Calculated properties

vdW-DF gives Se substituting for S (site 3 of 5) in a sheet of Hf3Ti2S10 (1 in 20) an electron affinity of 5.6 eV. LDA predicts that the (001) surface of orthorhombic IrFe₂ (space group Cmcm) (slab thickness = 4.0 Å) (remark: not the ground state) has a net magnetic moment of 1.6 μB per atom. optPBE-vdW predicts that BaPtP2 (space group P2/m) has a density of states within about 0.4 eV of the Fermi level of 0.129 states/eV per atom. HSE06+D3(BJ) predicts that a neutral V_Sb center (3-fold site) in trigonal InSb₂Se₃ (space group P-3m1) (48-atom supercell) has a theoretical gap between filled and empty levels of 0.000 eV. r²SCAN predicts that a neutral V vacancy in Zr2VAl3 (space group R-3m) (24-atom cell, from the pure elements) has a formation energy of 1.8 eV. PBE0 gives triclinic AuK₂I₃Br₂ (space group P-1) a theoretical band gap of 1.3 eV. HISS predicts that the (100) surface of KMoPO5Cl (space group P4/nmm) (9.7 Å film) has a net magnetic moment of 0.1 μB per atom. PBEsol gives a (100) thin film of NiYb₂BaO₅ (~7 Å thick, outermost Ni replaced by Mn) (remark: doubtful) a density of states within about 0.2 eV of the Fermi level of 2.062 states/eV per atom, a spin polarisation near the Fermi level of -97.11 % and a largest spin moment on one atom of 2.631 μB. WC gives tetragonal CuPt₁₂Rh₃ (space group P4/mmm) a density of states within about 0.4 eV of the Fermi level of 1.426 states/eV per atom. r²SCAN predicts that tetragonal Pt₅Fe₄ (space group I4/mmm) has a net magnetic moment of 1.7 μB per atom. HSEsol predicts that Hf substituting for Sc in ScTi3 (space group P63/mmc) (1 in 6) has a density of states within about 0.4 eV of the Fermi level of 0.652 states/eV per atom. r²SCAN predicts that the (100) surface of monoclinic CuAuSr₂ (space group P2₁/m) (slab thickness = 11.5 Å) has a surface energy of 0.6 J/m². r²SCAN predicts that rhombohedral HfScN₂ (space group R-3m) has a lattice constant a of 3.188 Å, a lattice constant c of 15.63 Å, a density of 9.104 g/cm³, a mean distance to the nearest neighbour of 2.248 Å and a shortest distance between two atoms of 2.240 Å. HSE06 gives the (100) surface of tetragonal Zn₂CdSTe₂ (space group I-4m2) (slab thickness = 4.2 Å) an electron affinity of 3.1 eV. r²SCAN gives the (100) surface of monoclinic ordered GaAs₀.₅Sb₀.₅ (space group P2₁) (slab thickness = 7.6 Å) a mean distance to the nearest neighbour of 2.572 Å, a distance between the film's outermost nuclei of 6.903 Å and a shortest distance between two atoms of 2.485 Å. LDA+U+SOC predicts that tetragonal UAgLiF₈ (space group I-4m2) has a volume of 13 Å³ per atom. r²SCAN gives a Bi_As center in tetragonal Ni₂Rh₂AsP (space group P4mm) (1 out of 4) a density of states within about 0.4 eV of the Fermi level of 0.235 states/eV per atom. r²SCAN predicts that a neutral V_Ti center (6-fold site) in monoclinic AlTi₂BaO₆ (space group Cm) (30-atom supercell) (remark: doubtful: the cell, or its vacuum, may be too small for this result) has a largest spin moment on one atom of 0.465 μB. PBEsol gives a neutral V_Al center (site 3 of 4) in monoclinic Al₆PAs₅ (space group Cm) (vs. pure elements, 36 atoms/cell) a formation energy of 4.3 eV. PBEsol predicts that the (111) surface of L12 Pd₃Mn (space group Pm-3m) (slab thickness = 8.9 Å) has a mean distance to the nearest neighbour of 2.678 Å, a distance between the film's outermost nuclei of 6.677 Å and a shortest distance between two atoms of 2.671 Å. HSE06 gives the (100) surface of Ga6PAs5 (space group C2) (11.9 Å film) a mean distance to the nearest neighbour of 2.410 Å, a distance between the film's outermost nuclei of 10.45 Å and a shortest distance between two atoms of 2.343 Å. PET-MAD-S 1.6+D3(BJ) (machine-learned potential) predicts that monoclinic Cd₂Sn₃S₅ (space group C2/m) has a formation energy of -0.6 eV per atom. r²SCAN predicts that Ga substituting for Hg (next to 4 Se) in CdHg4SSe4 (space group F222) (1 in 12) has a lattice constant a of 6.113 Å, a lattice constant b of 6.125 Å, a lattice constant c of 30.48 Å, a mean distance from the doped site to its 4 nearest neighbours of 2.446 Å and a change in volume per atom of -0.524 %. HSE06 gives a (010) thin film of IrBa₃O₆ (about 12 Å thick, orientation given in the ordered crystal's axes, with sulfur in place of the outermost oxygen) (remark: doubtful) a theoretical band gap of 0.3 eV. optB88-vdW gives PtSe2 (space group R-3m) (remark: doubtful: it includes the strain energy of another functional's geometry) a formation energy of -0.3 eV per atom. PBEsol+DMFT gives orthorhombic Co₃B₂O₆ (space group Pnnm) (remark: not the ground state) a largest lasting moment of a d shell in the paramagnet of 2.891 μB and a largest instantaneous moment of a d shell of 2.910 μB. N12 gives a sheet of Sc2O2ClBr (space group Pmm2) (1 layer) (remark: doubtful) an ionization potential of 7.3 eV. PBEsol predicts that Ga substituting for Ge (site 7 of 7) in Ge7Si5C2 (space group R3m) (1 in 21) has a density of states within about 0.4 eV of the Fermi level of 0.122 states/eV per atom. PBEsol gives NdRu4Sb12 (space group Im-3) a density of states within about 0.4 eV of the Fermi level of 0.816 states/eV per atom, a spin polarisation near the Fermi level of 31.39 % and a largest spin moment on one atom of 3.165 μB. PBEsol predicts that the (010) surface of triclinic Sn₂CuLa₈ (space group P-1) (slab thickness = 6.4 Å) has a density of states within about 0.2 eV of the Fermi level of 1.052 states/eV per atom. LDA predicts that monoclinic LiRbCsSb (space group P2₁/m) (remark: doubtful: it includes the strain energy of another functional's geometry) has a formation energy of -0.5 eV per atom. HSE06 predicts that the (110) surface of tetragonal Ga₃ZnCo₄ (space group P4/mmm) (slab thickness = 4.0 Å) has a net magnetic moment of 0.9 μB per atom.